DFT results

Task: estimate the r2SCAN+rVV10 result for SrTl2KBr5 in Cmc2_1, No. 36.
Answer: calculated lowest direct bandgap 3.53 eV and calculated E_g (with SOC) 3.01 eV

Q: What does r2SCAN+U give for CuNa2P4O12 in C2/c, No. 15?
A: The 3d orbital population per Cu atom (occupied states) is 9.2, the occupied Cu 3d band center relative to the valence band maximum is -2.79 eV, the 3p orbital population per P atom (occupied states) is 1.1, the occupied P 3p band center relative to the valence band maximum is -5.71 eV, the 2p orbital population per O atom (occupied states) is 5.0 and the occupied O 2p band center relative to the valence band maximum is -2.95 eV.

Q: What does r2SCAN+rVV10 give for TcO3F in P21/c?
A: The bulk modulus K is 26 GPa.

Task: estimate the r2SCAN meta-GGA result for Tm5In3 in P63/mcm.
Answer: Fermi-level density of states 1.09 per eV per atom